Calculations on monoclinic VZrO₄ (P2/c, monoclinic) with r²SCAN+U yield a density of 5.48 g/cm³ and an energy above competing phases of 5 meV/atom.